DFT results

We ran DFT-PBEsol on the band of the antisymmetric Si-O stretch of OH bonded to Si (mixed with the bend of OH bonded to Si; one mode per cell) at the reacting site after the step O-H* + SiMe3Cl → O-SiMe3* + HCl on amorphous SiO2 with a surface OH density of 4.1 nm⁻² (in-plane cell area of 1.5 nm²) (remark: not checked against measurements; one small patch, and a learned potential made the glass; the product may have lower forms; rough, from few k-points) and found that its infrared intensity per cell, sum of the two in-plane polarizations is 180 km/mol.